## Sr₂SCl₂ (P3̄m1, trigonal)
TASK results
mean electron mass: 0.66 electron masses

## LiAgAl₂Se₄ (I4̄2m, tetragonal), +1.8% shear deformation between [110] and [001]
PBEsol results
lowest optical phonon at the zone centre (negative if imaginary): 53.76 cm⁻¹
mean electronic relative permittivity: 6.087
long-wavelength refractive index (mean over directions): 2.467

## ZrIrPtZn (I4̄m2, tetragonal)
HSE06 results
lowest optical phonon at the zone centre (negative if imaginary): 124.1 cm⁻¹

## Cu2Al2SeS3 (C2), -1% uniaxial strain along [010]
HSE06 results
volume: 19.4 Å³ per atom

## CdHg2MnS4 (Cm)
LDA results
remark: not the ground state
net moment: 0.62 μB per atom

## HgTl₂PbBr₄ (C2/m, monoclinic), (010) in-plane biaxial strain of -1.5%
LAK results
computed smallest direct gap: 2.794 eV

## BaPtZnIn (R3m), +0.75% uniaxial strain along [0001]
r2SCAN+SOC results
density of states within about 0.2 eV of the Fermi level: 0.421 states/eV per atom
mean Fermi velocity: 5.162 10⁵ m/s
energy relative to the unstrained cell: 0.235 meV/atom
uniaxial stress, positive in tension: 0.437 GPa

## Sr₂MgAlIn₂ (Cm, monoclinic)
MACE-MPA-0 (machine-learned potential) results
transverse speed of sound in a polycrystal: 2.148 km/s
elastic Debye temperature: 230.8 K

## AlCu (P6/mmm, hexagonal), uniaxially strained by -1.2% along [11̄00]
HSEsol results
lowest optical phonon at the zone centre (negative if imaginary): 63.58 cm⁻¹

## Cu₂CrO₂ (P3̄m1, trigonal)
MACE-MPA-0 (machine-learned potential) results
remark: not the ground state; without LO-TO splitting
top optical phonon: 622 cm⁻¹

## RuMoCN (Amm2, orthorhombic)
BEEF-vdW results
energy of formation: 0.19 eV per atom

## perovskite RbVF₃
r2SCAN+D3(BJ) results
energy of formation: -3.11 eV per atom

## AlSiTe₃ (P3̄1m, trigonal)
HISS+SOC results
computed smallest direct gap: 1.829 eV

## MgHf₂O₅ (Cmcm, orthorhombic)
PBEsol results
remark: doubtful
hole mass (harmonic mean over directions): 1.014 m_e

## GaAsS₄ (I4̄, tetragonal)
PET-OMAD-S+D3(BJ) (machine-learned potential) results
remark: doubtful: it relaxed to a cell whose proportions differ from the given one's by over 8%
elastic constant C44: 33.79 GPa
Poisson's ratio (Hill average): 0.224
longitudinal speed of sound in a polycrystal: 4.042 km/s
transverse speed of sound in a polycrystal: 2.410 km/s
elastic Debye temperature: 287.4 K

## AgAl (P2₁3, cubic)
SevenNet-l3i5 (machine-learned potential) results
remark: without LO-TO splitting
top optical phonon: 232 cm⁻¹